Calculated properties

| compound | symmetry | system | method | remark | result |
|---|---|---|---|---|---|
| GaB₃NPAs₂ | Cm | - | PBEsol | - | extinction coefficient at 193 nm 3.158 |
| cubic perovskite KYbF₃ | Pm3̄m | - | HSE06+BSE | - | extinction coefficient at 193 nm 0.000 |
| Lu2S3 | Fddd | - | r2SCAN | doubtful | extinction coefficient at 193 nm 1.465 |
| Sc₂Se₃ | Pnma | - | rev-vdW-DF2 | - | extinction coefficient at 193 nm 1.766 |
| Zn8SeTe7 | Pmm2 | +3.6% shear strain between [100] and [001] | r2SCAN | doubtful | extinction coefficient at 193 nm 2.305 |
| BeCd₃TeS₃ | Amm2 | - | PBEsol | - | extinction coefficient at 193 nm 1.991 |
| CaTiCl₆ | R3̄ | - | r2SCAN | - | extinction coefficient at 193 nm 1.092 |
| CaSnO₂ | Pmmn | - | rev-vdW-DF2 | - | extinction coefficient at 193 nm 1.295 |
| ordered Sr₀.₅Ca₀.₅S₂ | P4/nbm | - | PBEsol | - | extinction coefficient at 193 nm 1.580 |
| Pb3In2O6 | I4/mmm | - | PBEsol | - | extinction coefficient at 193 nm 1.970 |
| SrRhO₃ | P6₃/mmc | - | TPSS | doubtful | extinction coefficient at 193 nm 1.300 |
| CuGa2PSe2 | I-4m2 | - | PBEsol | - | extinction coefficient at 193 nm 2.599 |
| Ga5N3As2 | I4/mmm | - | PBEsol | doubtful | extinction coefficient at 193 nm 2.247 |
| CaBF₅ | Pmn2₁ | - | HSE06+BSE | - | extinction coefficient at 193 nm 0.000 |
| LuScCu2O2Se2 | P4mm | - | PBEsol | - | extinction coefficient at 193 nm 2.173 |
| Ba₃Sn₂GeF₁₈ | R32 | - | G0W0+BSE | - | extinction coefficient at 193 nm 0.000 |
| Lu₂NbVO₈ | C2 | - | PBEsol | doubtful | extinction coefficient at 193 nm 1.193 |
| Na₃LaAs₂ | P3̄m1 | - | PBEsol | - | extinction coefficient at 193 nm 1.734 |
| cubic antiperovskite Ca3GeO | Pm-3m | at 4 GPa | PBEsol | doubtful: two programs disagree under PBEsol | extinction coefficient at 193 nm 1.415 |
| Ruddlesden–Popper K3Cd2F7 | I4/mmm | - | G0W0+BSE | - | extinction coefficient at 193 nm 0.000 |
| Fr₂KScCl₆ | Fm3̄m | - | AK13 | - | extinction coefficient at 193 nm 0.021; long-wavelength refractive index (mean over directions) 1.542; birefringence (extraordinary less ordinary index) 0.000 |
| CsInBiH | P3m1 | - | PBEsol | - | extinction coefficient at 193 nm 1.417 |
| FrKLaAgCl₆ | F4̄3m | - | PBEsol | - | extinction coefficient at 193 nm 1.267; long-wavelength refractive index (mean over directions) 1.793; birefringence (extraordinary less ordinary index) 0.000 |
| UO₃ | P6/mmm | - | PBEsol | - | extinction coefficient at 193 nm 2.016 |